Calculated properties

crystal	method	remark	hop frequency per pathway in the easiest direction at 25 °C [s⁻¹]	hop frequency per pathway in the easiest direction at 100 °C [s⁻¹]	hop frequency per pathway in the easiest direction at 250 °C [s⁻¹]	hop frequency per pathway in the easiest direction at 400 °C [s⁻¹]
isolated Ru adatom on Ru(0001) biaxially compressed by 1.5%	transition-state theory on r2SCAN+rVV10	not checked against measurements; functionals disagree on its spin	1.8e+06	3.1e+07	8.1e+08	4.9e+09
a single Cu adatom on Cu(111) with Zr in a quarter of its top layer	transition-state theory on PBEsol with r2SCAN+rVV10's prefactor	not checked against measurements; the added element's arrangement is assumed	27	5000	1.9e+06	5.3e+07